TiCoRu2Al2 (P-3m1) | r2SCAN | magnetization M: 0.0 μ_B/atom
PbHfS3 (Pnma) | r2SCAN | crystallographic density Dx: 6.59 g cm⁻³ | energy relative to competing phases: -14 meV/atom | cohesive energy Ec: 4.97 eV atom⁻¹ [measured: density 6.84 g/cm³ (orthorhombic, X-ray density)]